Calculated properties

According to vdW-DF2, Sb incorporated on the Te sublattice in ordered Cd0.75Hg0.25Se0.5Te0.5 (Amm2) (substituted fraction x = 1/8) (remark: doubtful: it includes the strain energy of another functional's geometry) has a substitution energy of 1.24 eV.
According to r2SCAN+D3(BJ), a sheet of Hf2ZrS4Se2 (C2) (1 layer) has a cleavage energy of 0.32 J/m².
At the r2SCAN-L level, Zr incorporated on the Sc sublattice in Sc2Hf2Co3 (R-3m) (substituted fraction x = 1/8) shows a density of states within about 0.4 eV of the Fermi level of 0.622 states/eV per atom.
According to hybrid DFT (HSE06), Sc incorporated on the Ti sublattice (site 1 of 2) in Ti4MoC5 (R-3m) (substituted fraction x = 1/16) has a density of states within about 0.4 eV of the Fermi level of 0.159 states/eV per atom.
At the SCAN level, Sn2Sb2Te5 (P-3m1) shows a computed widest gap near the Fermi level of 0.285 eV and a computed gap between filled and empty levels of 0.285 eV.
At the MACE-MPA-0 (machine-learned potential) level, Cu substituting for Si in chalcopyrite MgSiAs2 (I-42d) (1 in 10) shows a substitution energy of 1.47 eV.
According to r2SCAN+SOC, a neutral Ir-on-Zn antisite in IrRh6Zn (P4/mmm) (supercell size: 32 atoms) has a density of states within about 0.4 eV of the Fermi level of 1.028 states/eV per atom.
At the DFT (r2SCAN) level, In incorporated on the Sn sublattice in TiPt6Sn (P4/mmm) (substituted fraction x = 1/4) shows a lattice constant a of 3.967 Å, a lattice constant c of 7.967 Å, a mean distance from the doped site to its 12 nearest neighbours of 2.860 Å and a change in volume per atom of -0.185 %.
At the TM level, Cs2CuMnI6 (I4/mmm) (remark: doubtful: it includes the strain energy of another functional's geometry) shows a formation energy of -1.02 eV per atom.
At the DFT (r2SCAN) level, the (11-20) surface of La2IrAg (R-3m) (6.3 Å film) shows a density of states within about 0.2 eV of the Fermi level of 0.665 states/eV per atom.
According to MS0, a neutral vacant Si site in LaNi4Si (Cmmm) (supercell size: 36 atoms) has a density of states within about 0.4 eV of the Fermi level of 0.595 states/eV per atom.
At the mBEEF level, Sn substituting for Al (8-fold site) in Pd5Al3 (Pbam) (1 in 12) shows a density of states within about 0.4 eV of the Fermi level of 0.339 states/eV per atom.
At the DFT (r2SCAN) level, a (100) surface slab of Co2PtNi3Al6 (thickness ≈ 12 Å, indexed as {102} in the underlying tetragonal cell, Ir substituted for the outermost Co) (remark: doubtful) shows a work function of 4.85 eV.
At the DFT (r2SCAN) level, a neutral Ni-on-Ir antisite (next to 12 Ir) in Ir3Ni (P4/mmm) (supercell size: 32 atoms) shows a density of states within about 0.4 eV of the Fermi level of 1.105 states/eV per atom.
According to r2SCAN+D3(BJ), C incorporated on the As sublattice in In3AlN3As (Pm) (substituted fraction x = 1/4) has a substitution energy of 0.54 eV.
At the DD-RSH-CAM level, Zr2Sn3S10 (P-3m1) shows a computed widest gap near the Fermi level of 2.013 eV and a computed gap between filled and empty levels of 2.013 eV.
According to r2SCAN+D3(BJ)-ATM, the (10-10) surface plane of Ca3Pd2In3Ge (P-62m) (6.6-Å-thick slab) has a surface energy of 1.05 J/m².
According to DFT (r2SCAN), the (100) surface plane of MnRh5Cu2 (I4/mmm) (7.5-Å-thick slab) has a work function of 4.83 eV.
At the DFT-LDA level, the (010) surface of MnFeGe (Pmmn) (7.5 Å film) shows a density of states within about 0.2 eV of the Fermi level of 1.066 states/eV per atom, a spin polarisation near the Fermi level of -40.79 % and a largest spin moment on one atom of 3.410 μB.
At the DFT (r2SCAN) level, a neutral Sr-on-Ta antisite (site 1 of 2) in NaSr2Ta3O9 (P-3m1) (supercell size: 45 atoms) shows a mean outward shift of the defect site's first shell of neighbours of 0.238 Å and a largest shift of a host atom of 0.466 Å.
At the SOGGA level, NbV5IrAu (Pmm2) shows a formation energy of -0.26 eV per atom.
According to SevenNet-0 (machine-learned potential), a neutral Ti vacancy (next to 4 Ti and 12 Zn) in HfTi3Zn8 (P3m1) (36-atom cell, from the pure elements) has a formation energy of 1.41 eV.
According to SG4, a neutral vacant Au site (site 2 of 4) in Au8Cu4Bi (C2/m) (26-atom supercell, elemental reference states) (remark: doubtful: it includes the strain energy of another functional's geometry) has a formation energy of 1.07 eV.
At the DFT (PBEsol) level, the (110) surface plane of Mn2Fe2PdNi3 (P4/mmm) (5.6-Å-thick slab) shows a mean distance to the nearest neighbour of 2.441 Å, a distance between the film's outermost nuclei of 4.046 Å and a shortest distance between two atoms of 2.378 Å.
According to DFT-LDA, the (110) surface plane of MgNbCo2 (P4/mmm) (8.6-Å-thick slab) has a work function of 4.49 eV.
At the DFT (r2SCAN) level, the (11-20) surface plane of Ir2Cu3Al3 (P3m1) (6.2-Å-thick slab) shows a density of states within about 0.2 eV of the Fermi level of 0.404 states/eV per atom.
At the DFT (r2SCAN) level, Al substituting for Ni in BaTiNiP2 (I-4m2) (1 in 5) (remark: doubtful) shows a net spin moment of the cell of 1.093 μB.
According to DFT-LDA, MgCu2SiS4 (I-42m) (remark: doubtful: it includes the strain energy of another functional's geometry) has a formation energy of -0.83 eV per atom.
According to r2SCAN+D3(BJ)-ATM, a neutral vacant Mg site in MgPd4In3 (I4/mmm) (32-atom supercell, elemental reference states) has a formation energy of 2.27 eV.
At the hybrid DFT (HSE06) level, Mn incorporated on the Pt sublattice (site 3 of 3) in Fe4Pt5Ni (P4/mmm) (20% Mn-doped) shows a density of states within about 0.4 eV of the Fermi level of 0.413 states/eV per atom, a spin polarisation near the Fermi level of -49.18 %, a net spin moment of the cell of 19.67 μB and a largest spin moment on one atom of 3.958 μB.
At the HISS level, TaMo (C2/m) shows a density of states within about 0.2 eV of the Fermi level of 0.509 states/eV per atom.
At the EAM (force field) level, the (100) surface plane of Mg4Zr5 (I4/mmm) (18.8-Å-thick slab) shows a surface energy of 1.39 J/m².